At the ωB97X-D3(BJ) level, the reactant complex of the gas-phase protolysis Sc(N(CH3)2)3 + N2H4 → Sc(N(CH3)2)2(NH2NH) + HN(CH3)2 (singlet) shows a d(Sc–N) for the bond broken by the reaction of 2.04 Å, a Sc–N Mayer BO (bond cleaved in the reaction) of 0.77, a d(H–N) for the bond broken by the reaction of 1.02 Å, a H–N Mayer BO (bond cleaved in the reaction) of 0.97, a separation of the scandium and nitrogen atoms between which the reaction forms a bond of 2.33 Å and a Sc–N Mayer BO (bond made in the reaction) of 0.41.
According to HSE06 on r2SCAN geometries, an O atom (bonded to 4 In; 3.04 Å from the defect) at an O vacancy (charge 0; the missing O was bonded to 4 In; nearest metals In at 1.5 Å, In at 2.2 Å, In at 2.2 Å, In at 2.5 Å and In at 3.7 Å) in indium gallium oxide (amorphous, 3 In per 1 Ga) (remark: such values missed their lab check; a learned potential made the glass) has a C_Q (e²qQ/h) of ¹⁷O of -2.00 MHz.
At the rev-vdW-DF2 on r2SCAN+rVV10 geometries level, the reaction Si-N + H2 → Si-H + H-N of one molecule with one Si-N bond in vitreous Si4O5N2 (reacting bond 1.84 Å, picked for a low TS and a low product, attacked Si CN = 3 O + 1 N, leaving N CN(Si) = 3, angles to the bond 110°/142°) (remark: not checked against measurements; a learned potential made the glass) shows an initial-state energy (molecule next to the bond) referenced to the free gas and the bare glass of 0.39 eV.
At the harmonic transition-state theory on optB88-vdW//rev-vdW-DF2 level, elimination of the cyclopentadienyl ligand from surface-bound Al(N(CH3)2)2(cyclopentadienyl), leaving Al(N(CH3)2)2* and cyclopentadienyl* on the Al-terminated (100) face of NiAl (remark: the same calculation in rev-vdW-DF2 missed its lab check on barriers; an adsorbate's ring lies on the surface, and has nearly left its metal) shows a log10(kf/s⁻¹) at 200 °C of 4.3, a log10(kf/s⁻¹) at 300 °C of 6.3 and a log10(kf/s⁻¹) at 400 °C of 7.7.
According to DFT (r2SCAN), C migration by the interstitial mechanism in Ta4N3 (I4/mmm) (on the way C takes a site of N and pushes that atom out, at the highest saddle for diffusion in three dimensions, C next to 4 Ta, host N displaced off the lattice sites) has a C Bader charge of -1.58 e and a C Bader volume of 10.2 Å3.
According to ωB97M-V/SMD//B3LYP-D4, neutral aqueous hydrolysis of Ge(OH)–OGeOH (a cluster mimicking GeO) at the Ge–O bond (3 additional explicit water molecules, pure water, associative mechanism) (remark: this method missed its lab check; no saddle was found, so a constrained structure stands in for it) has an electronic energy change from the separated reactants to the first transition state (forming the Ge-O bond) of -27.3 kJ/mol.
According to r2SCAN+rVV10, the etch step (*CH2)(*O)2SiF + CH3F(g) → (*CH2)(*O)SiF2 + *OCH3 (CH3F breaking the Si-O back bond; CH2 in place of one of the site's O neighbours) on α-cristobalite SiO2 cut along the (101) plane and hydroxylated to 4.9 Q³ Si–OH groups per nm² (1.63 nm² surface cell) (remark: not checked against measurements) has an energy change on adsorption of the intact reactant (negative if bound) of -0.44 eV, a ΔE_rxn from isolated reactants to product of 0.81 eV and a reaction energy E_rxn of product formation at the best site located, referenced to infinitely separated reactants of 0.23 eV.
At the DFT (r2SCAN) level, a Ga atom (bonded to 5 O at 1.88 to 2.25 Å) in amorphous-phase Ga2O3 (quenched structure 8, no defects) (remark: such values missed their lab check; a learned potential made the glass) shows a ⁷¹Ga C_Q of 22.6 MHz and an EFG asymmetry parameter η of 0.60.
At the binary-encounter-Bethe (BEB) theory on Hartree-Fock orbitals with an ωB97M-V threshold level, gaseous Co(CO)2(NO)(NH3) (name: amminedicarbonyl(nitrosyl)cobalt) (remark: not checked against measurements; its ionization threshold is unsure; Hartree-Fock's electronic state differs from DFT's, so it's rougher; spin-contaminated) shows a total ionisation cross section σ_ion for 8 eV electrons of 0.190 Å², a total ionisation cross section σ_ion for 10 eV electrons of 0.710 Å², a total ionisation cross section σ_ion for 12 eV electrons of 1.17 Å², a total ionisation cross section σ_ion for 15 eV electrons of 1.87 Å² and a total ionisation cross section σ_ion for 20 eV electrons of 3.57 Å².
At the PBEsol on HSE06 geometries level, an O vacancy with added S (charge 0; 5.3 Å into the amorphous Al2O3 from the interface; nearest its centre are S at 0.0 Å, Al at 2.2 Å and Al at 2.3 Å) in a stack of a-Al2O3/a-InGaZnO4 stack (remark: atoms' shifts narrowly missed their lab check; one small model of the interface) shows a defect-induced initial-state ΔEB(Al 2p) for one atom at a distance of 2.2 Å from the defect center of -0.01 eV, an initial-state contribution to the defect-induced Al 2p binding-energy shift ΔEB of an individual atom 2.3 Å from the defect center (algebraically lower of 2 distinct shifts at that distance) of -0.20 eV, an initial-state Al 2p core-electron binding energy shift (ΔCEBE) induced by the defect on one atom lying 2.3 Å from its centre, the higher in value of 2 classes at that radius of -0.07 eV, a defect-induced initial-state ΔEB(O 1s) for one atom at a distance of 2.6 Å from the defect center of -0.25 eV, a defect-induced initial-state ΔEB(O 1s) for one atom at a distance of 2.8 Å from the defect center of 0.05 eV and a defect-induced initial-state ΔEB(Al 2p) for one atom at a distance of 2.9 Å from the defect center of 0.27 eV.
At the r2SCAN-D4/SMD//B3LYP-D4 level, NH3-promoted Si–N hydrolysis of the silicon nitride model cluster Si(NHSiH3)2(NH2)-NHSiH3 in water (with 3 extra explicit water molecules and 1 M etchant, via an associative route) (remark: this method missed its lab check; the change with temperature is unreliable; ωB97M-V's Si-N barriers are far below those from measured etch rates) shows a common logarithm of the transition-state theory (TST) rate per bond per second in 1 molar etchant at 80 °C of 2.8.
At the rev-vdW-DF2 level, scission of surface-bound CCHCHCC into surface-bound CCHCHC and a carbon adatom on Rh(100) (remark: this method missed its lab check) shows a transition-state energy relative to the adsorbed reactant of 0.86 eV.
At the DFT (r2SCAN) level, an O atom (bonded to 1 Ga and 2 Zn at 1.83 to 1.94 Å) in gallium zinc oxide (amorphous, 2 Ga per 1 Zn) (quenched structure 8, no defects) (remark: such values missed their lab check; a learned potential made the glass) shows a C_Q (e²qQ/h) of ¹⁷O of 4.06 MHz and an EFG asymmetry parameter η of 0.63.
At the DFT (PBEsol) level, interstitial titanium (Ti_i) in α-quartz germania (P3121) (ground-state configuration along the migration path) (remark: a rival form or path lies close; not checked against measurements) shows a minimum principal component of the elastic dipole tensor, charge state +4, Fermi level at the valence band maximum (positive for expansion) of -7.9 eV, an intermediate principal value of the force dipole tensor (elastic dipole, positive for dilation of the crystal) in the +4 charge state, EF at the valence band top of -4.3 eV and a maximum eigenvalue of the elastic dipole tensor Pij for q = +4 and EF = E_VBM (positive = expansive) of 1.5 eV.
At the rev-vdW-DF2 level, the Ru(CO)5/Ru(0001) adsorption system (remark: a ligand is bound by another atom than usual; some starts fell apart, so it may be short-lived) shows a change in zero-point vibrational energy (ZPVE) upon adsorption of -0.06 eV, a sum of net atomic Bader charges over the adsorbate of -1.38 e, an adsorption-induced work function change at a coverage of one adsorbate per 1.59 nm² of 0.27 eV and a top harmonic vibrational frequency of the adsorbed species of 2016 1/cm.
At the BEEF-vdW on rev-vdW-DF2 geometries level, an ordered monolayer of the amine C6H7N (R-NH2 → RNH2*, R = phenyl) on bare (0001)-oriented rhenium surface (remark: not checked against measurements; a small difference, which magnifies errors; at one density or more, not every molecule is bonded to the surface) shows a ΔE_rxn per additional molecule for a coverage change from 4.36 to 5.08 nm⁻² (exothermic if negative) of 1.1 eV.
According to HSE06 on r2SCAN geometries, Al interstitial at the Si-core Lomer dislocation in silicon carbide (SiC) (F-43m) (Burgers vector 1/2⟨110⟩, line along ⟨110⟩, glide plane (001), core structure: 5/7 ring, one defect per 12.3 Å of line) (remark: the same calculation in r2SCAN missed its lab check in Si; the crystal between the cell's cores is strongly sheared) has a binding energy to the dislocation (positive = attractive) at a Fermi level 0.34 eV above the VBM of 3.08 eV and a binding energy to the dislocation (positive = attractive) at a Fermi level 2.18 eV above the VBM of 5.85 eV.
According to hybrid DFT (HSE06), a lithium-on-cerium substitution (Li_Ce) in fluorite cerium dioxide (remark: r2SCAN misplaces the host's 4f levels; the host's gap may be too narrow) has a trap level Et − Ev (+1/+3) of 0.86 eV, a trap depth Ec − Et (+1/+3) of 2.77 eV, a trap level Et − Ev (0/+1) of 1.08 eV, a trap depth Ec − Et (0/+1) of 2.55 eV, a trap level Et − Ev (-3/0) of 1.75 eV and a trap depth Ec − Et (-3/0) of 1.87 eV.
At the DFT (PBEsol) level, migration of the manganese interstitial in ZB gallium(III) arsenide (path: the lowest for long-range travel, charge +1) (remark: a rival form or path lies close; the same calculation in r2SCAN missed its lab check) shows a migration volume (positive if pressure raises the barrier) of 2.8 Å3, a minimum ∂Em/∂ε_biax over orientations, (001) plane, tensile strain positive of -20 meV/%, a strain derivative of the migration barrier for biaxial strain in the (001) plane (tensile positive), maximum over orientations of 0 meV/%, a smallest signed change in migration barrier per unit tensile strain over all orientations, uniaxial stress along [110] of -14 meV/% and a largest (most positive) strain coefficient of the migration energy among orientations, under uniaxial tension along [110] of 14 meV/%.
According to DD-RSH-CAM, a palladium-on-germanium substitution (Pd_Ge) in Ge4SeS3 (P-1) (ordered alloy, Wyckoff position 2i with 2 S and 1 Se neighbors at an average distance of 2.48 Å) has a highest thermodynamically stable charge state of 0.00 e and a lowest charge state that is stable of -2 e.
According to r2SCAN+rVV10 on rescaled r2SCAN geometries, F bound to the B vacancy in niobium diboride (NbB2) (P6/mmm) (remark: not checked against measurements; the real crystal is probably full of vacancies, unlike this ideal one) has a log10 of the vacancy concentration per host atom required to trap 50% of the F at 100 °C of -31.0, a log10 of the vacancy concentration per host atom required to trap 50% of the F at 400 °C of -17.6 and a log10 of the vacancy concentration per host atom required to trap 50% of the F at 800 °C of -11.4.
At the DFT (r2SCAN) level, an O atom (bonded to 3 In and 1 Zn; 3.29 Å from the defect) at an O vacancy with one H 2.5 Å away (charge -1; as H on metal; the missing O was bonded to 4 In; the metals nearest to the vacant site are In at 1.9 Å, In at 2.0 Å, In at 2.0 Å, In at 2.4 Å and In at 3.7 Å) in amorphous phase of In-Ga-Zn-O with 4:1:1 cation stoichiometry (remark: not checked against measurements; a learned potential made the glass; the structure isn't a minimum in HSE06; it may ionize in a larger cell; metals trap two of the electrons, and in HSE06 such forms are almost never as stable as charge +1; includes a lasting rearrangement of the glass; without the cell's charged background, about 0.2 eV higher per unit of positive charge; with the core hole its sign may differ) shows an initial-state ΔBE(O 1s) vs. the O mean in the defect-free film of 0.46 eV and a defect-induced initial-state shift in the O 1s binding energy of the same atom of 0.07 eV.
At the TASK on r2SCAN geometries level, rutile GeO2 (P42/mnm) with a 6.25% W fraction on the Ge sublattice (2.2×10²¹ cm⁻³) (periodic neutral doping, host r2SCAN lattice, site symmetry 2/m 2/m 2/m, without spin-orbit coupling) (remark: the same calculation in HSE06 missed its lab check; another form is close in energy, and other methods may prefer it; other states lie between the host-like edges) shows a calculated energy gap change due to doping, between the band edges of host character of 0.290 eV.
According to LAK on r2SCAN geometries, a Zn atom (bonded to 3 O; to 4 O without the defect; 2.19 Å from the defect) at an O vacancy holding one H (charge -1; as H on metal; the missing O was bonded to 5 Zn; nearest metals Zn at 1.8 Å, Zn at 1.9 Å, Zn at 2.1 Å, Zn at 2.2 Å and Zn at 2.3 Å) in indium zinc oxide (amorphous, 1 In per 2 Zn) (remark: such values missed their lab check; a learned potential made the glass; it may ionize in a larger cell; metals trap two of the electrons, and in HSE06 such forms are almost never as stable as charge +1) has a QCC C_Q for Zn-67 of 40.4 MHz.